Simulation summary

With DFT (PBEsol), we obtain for the point defect Cu_Pt in AgPd6Pt (space group P4/mmm, No. 123) (1 in 4) a cell parameter a of 3.890 angstrom, a cell length c of 7.790 angstrom, an average distance from the dopant site to its 12 nearest neighbors of 2.715 angstrom and a relative change in volume per atom of -0.614 %.